Simulation summary

## Na2PuSnS4 [P2/m]
hybrid DFT (HSE06) results
computed bandgap energy: 0.00 eV

## C$_{11}$H$_{10}$Cl$_4$N$_2$Pd [P-1]
hybrid DFT (HSE06) results
computed bandgap energy: 3.58 eV

## LaIr2GaSi [I4mm]
hybrid DFT (HSE06) results
computed bandgap energy: 0.00 eV

## PrNaP$_2$S$_6$ [P2$_1$/c]
hybrid DFT (HSE06) results
remark: 4f levels left out
computed bandgap energy: 3.82 eV